crystal & space group & theory & result & experiment \\
\hline
β-RbCuC2 & - & r²SCAN+rVV10 & density ρ 2.96 g/cc; energy above the lowest-energy combination of other phases 306 meV atom⁻¹; cohesive energy of the solid 4.82 eV atom⁻¹ & - \\
Ca3Ga2P4 (calcium gallium phosphide) & C2/c & DFT (r2SCAN) & density ρ 3.18 g/cc; energy above the lowest-energy combination of other phases -3 meV atom⁻¹; cohesive energy of the solid 3.88 eV atom⁻¹ & density 3.174 g/cm³ (monoclinic, single crystal, 200 K, X-ray density) \\
RbVTe2 (rubidium vanadium telluride) & R-3m & DFT (PBE) & density ρ 5.18 g/cc; energy above the lowest-energy combination of other phases 35 meV atom⁻¹; cohesive energy of the solid 3.30 eV atom⁻¹; D(EF) 1.10 per eV per atom & - \\
Na4CoS4 (sodium cobalt sulfide) & P-421c & DFT (r2SCAN) & density ρ 2.33 g/cc; energy above the lowest-energy combination of other phases 118 meV atom⁻¹; cohesive energy of the solid 3.22 eV atom⁻¹ & - \\
intermetallic GdIrZn3Ga & Cmcm & r²SCAN+rVV10 & density ρ 9.73 g/cc; energy above the lowest-energy combination of other phases 156 meV atom⁻¹; cohesive energy of the solid 3.70 eV atom⁻¹; D(EF) 0.59 per eV per atom & - \\
antimony trioxide & Cmc21 & r²SCAN+rVV10 & density ρ 5.63 g/cc; energy above the lowest-energy combination of other phases 20 meV atom⁻¹; cohesive energy of the solid 4.26 eV atom⁻¹ & Sb2O3 (phase not stated): density 5.5 g/cm³, cohesive energy 4.14 eV per atom (heats of formation) \\
(SBr2Cl)(SO3Br) & P-1 & r²SCAN+D4 & density ρ 2.76 g/cc; energy above the lowest-energy combination of other phases 51 meV atom⁻¹ & - \\
TlAlO2 (thallium aluminum oxide) & Fd-3m & DFT (r2SCAN) & density ρ 6.84 g/cc; energy above the lowest-energy combination of other phases 57 meV atom⁻¹; cohesive energy of the solid 5.11 eV atom⁻¹ & - \\
Sr2MnO3F & P4/nmm & r²SCAN+U+rVV10 & density ρ 5.17 g/cc & - \\
TiNiSb (titanium nickel antimonide) & F-43m & DFT (PBE) & density ρ 7.19 g/cc; energy above the lowest-energy combination of other phases -36 meV atom⁻¹; cohesive energy of the solid 4.74 eV atom⁻¹; D(EF) 1.11 per eV per atom & - \\
intermetallic KBaHgBi & Pbcm & DFT (r2SCAN) & density ρ 6.40 g/cc; energy above the lowest-energy combination of other phases 62 meV atom⁻¹; cohesive energy of the solid 2.11 eV atom⁻¹; D(EF) 0.02 per eV per atom & - \\
NiMn(PO4)F & C2/c & PBE+U & density ρ 3.87 g/cc & - \\
CsMg4Sb3 (cesium magnesium antimonide) & P4/mmm & DFT (PBE) & density ρ 3.75 g/cc; cohesive energy of the solid 2.36 eV atom⁻¹ & - \\
LaEuAl2O6 & R32 & DFT (PBE) & density ρ 6.70 g/cc; energy above the lowest-energy combination of other phases 13 meV atom⁻¹; cohesive energy of the solid 6.28 eV atom⁻¹; D(EF) 0.53 per eV per atom & - \\
Cs3PbBr5 & C2/c & r²SCAN+rVV10 & density ρ 4.47 g/cc; energy above the lowest-energy combination of other phases 8 meV atom⁻¹; cohesive energy of the solid 3.15 eV atom⁻¹ & - \\
Rb2CuInCl6 (rubidium copper indium chloride) & P-3m1 & r²SCAN+rVV10 & density ρ 3.60 g/cc; energy above the lowest-energy combination of other phases 37 meV atom⁻¹; cohesive energy of the solid 3.28 eV atom⁻¹ & - \\
Ba2SnWO6 (barium tin tungsten oxide) & Fm-3m & DFT (r2SCAN) & density ρ 7.02 g/cc; energy above the lowest-energy combination of other phases 186 meV atom⁻¹; cohesive energy of the solid 5.71 eV atom⁻¹ & - \\
BaIr2P2 (barium iridium phosphide) & I4/mmm & DFT (r2SCAN) & density ρ 9.70 g/cc; energy above the lowest-energy combination of other phases 28 meV atom⁻¹; cohesive energy of the solid 5.59 eV atom⁻¹; D(EF) 0.49 per eV per atom & - \\
K4PdP2Cl2 & Ima2 & r²SCAN+rVV10 & density ρ 2.52 g/cc; cohesive energy of the solid 3.29 eV atom⁻¹ & - \\
Ir3Te8 & R-3 & DFT (r2SCAN) & density ρ 9.66 g/cc; cohesive energy of the solid 3.88 eV atom⁻¹; D(EF) 0.30 per eV per atom & - \\
Ce2Os9B6 (cerium osmium boride) & P6/mmm & DFT (PBE) & density ρ 14.23 g/cc; energy above the lowest-energy combination of other phases 198 meV atom⁻¹; cohesive energy of the solid 7.33 eV atom⁻¹; D(EF) 0.74 per eV per atom & - \\
Ta8W3Re5S2 (tantalum tungsten rhenium sulfide) & P4mm & r²SCAN+rVV10 & density ρ 16.87 g/cc; energy above the lowest-energy combination of other phases 84 meV atom⁻¹; cohesive energy of the solid 8.13 eV atom⁻¹; D(EF) 0.32 per eV per atom & - \\
Ca2C6P & R-3m & r²SCAN+rVV10 & density ρ 2.47 g/cc; energy above the lowest-energy combination of other phases 45 meV atom⁻¹; cohesive energy of the solid 6.38 eV atom⁻¹; D(EF) 0.27 per eV per atom & - \\
intermetallic NiBe3 & P4/mmm & DFT (r2SCAN) & density ρ 4.25 g/cc; cohesive energy of the solid 4.28 eV atom⁻¹; D(EF) 0.26 per eV per atom & - \\